Computed values

Sn7SiC4 in P3m1, trigonal by SCAN+rVV10 → formation energy from the elements 0.70 eV per atom
Ta3VIr2 in Fmm2, orthorhombic by r2SCAN meta-GGA → formation energy from the elements -0.37 eV per atom
CsScMnCl6 in P312 by PET-OMat-S (machine-learned potential) → formation energy from the elements -1.99 eV per atom
Cs2SrTe2 in Ibam, orthorhombic by r2SCAN meta-GGA → formation energy from the elements -1.49 eV per atom
Ti2I3Br3 in Amm2 by HSE06+D3(BJ) (remark: doubtful: it includes the strain energy of another functional's geometry) → formation energy from the elements -1.41 eV per atom
Cs2SnO2 in P-1, triclinic by optB88-vdW (remark: doubtful: it includes the strain energy of another functional's geometry) → formation energy from the elements -1.69 eV per atom
Pb2BeZnSe4 in Pmmm, orthorhombic by vdW-DF2 → formation energy from the elements -0.27 eV per atom
Sn2CdO2I2 in C2/m by rVV10 → formation energy from the elements -1.18 eV per atom